Formula; Space group; Method; Result
NaRuBr3; R-3; the Bethe-Salpeter equation (on r²SCAN's bands); "binding energy of the lowest singlet exciton by the Bethe-Salpeter equation 1.252 eV; height of the first bright exciton above the lowest singlet 748 meV; total oscillator strength of the first bright exciton 0.19 per nm³; best-polarised oscillator strength of the first bright exciton 0.6 per nm³; height of the lowest singlet exciton above the lowest triplet 431.2 meV"
Li3BN2; P42/mnm; the Bethe-Salpeter equation (on r²SCAN's bands); "binding energy of the lowest singlet exciton by the Bethe-Salpeter equation 0.826 eV; separation of the lowest singlet from the first that isn't dark 171 meV; height of the lowest singlet exciton above the lowest triplet 169.7 meV"